Simulation summary

Q: What does transition-state theory on RPBE//r2SCAN+rVV10 give for the reaction SiHCl2* → SiCl2* + H* (decomposition of an adsorbed fragment; the group's H moves to a surface Si atom that is three or more bonds from its site, and its Si atom bonds to a surface Si atom that is two bonds from its site) at the two atoms of one dimer (Si-SiHCl2 and Si-H) on otherwise clean Si(001)-2×1 (2.36 nm² cell) (remark: r2SCAN+rVV10 missed its lab check on barriers; a lower path may exist)?
A: The lg(k/s⁻¹), path start → TS, at 400 °C is 1.4, the lg(k/s⁻¹), path start → TS, at 600 °C is 3.9, the lg(k/s⁻¹), path start → TS, at 800 °C is 5.4 and the lg(k/s⁻¹), path start → TS, at 1000 °C is 6.5.